| formula | symmetry | case | theory | remark | lowest principal elastic dipole moment at charge +1 and E_F = E_v (positive sign: defect expands the lattice) [eV] | intermediate principal value of the force dipole tensor (elastic dipole, positive for dilation of the crystal) in the +1 charge state, E_F at the valence band top [eV] | largest principal value of the elastic dipole tensor in charge state +1 with the Fermi level at the VBM (positive for lattice expansion) [eV] |
|---|---|---|---|---|---|---|---|
| HfSiO4 | I41/amd | interstitial Al, in the lowest form on its migration path | hybrid DFT (HSE06) | a rival form or path lies close; not checked against measurements | 15.0 | 16.6 | 24.8 |